Formula	Case	Functional	Mean nearest-neighbour (NN) spacing [angstrom]	Vertical distance between the top and bottom atoms [angstrom]	Substituent–host NN distance in the slab [angstrom]
Sr-Rh-Ga compound Sr₂RhGa₆	film with its surfaces parallel to the (10-10) planes, ca. 10 Å thick, in the ordered crystal's own setting, outermost Ga sites occupied by In	GGA-PBEsol	2.702	9.206	2.728